DFT results

Task: estimate the r²SCAN+rVV10 result for a free-standing (100) film of 6 cation layers cut from polar orthorhombic (Pca21) ZrO2 (polar axis c, 1×2 cell, bare, doped with 1 Nb for Zr and 1 N for O per 51 Å² cell, dopants in the outermost cation layer) (remark: not checked against measurements).
Answer: mean Nb ECoN 4.0, mean Nb–ligand bond length 1.905 Å, average Bader charge of Nb 2.62 e, average number of cations coordinated to N 4, mean N–ligand bond length 2.180 Å and average Bader charge of N -1.59 e